Computed values

Formula  Symmetry  Method  Remark  Electron effective mass [m_e]
MgLa₂ZrO₆  R3̄  GAM  doubtful  8.14
Mg4ZnSSe4  P1  GGA-PBEsol  -  0.18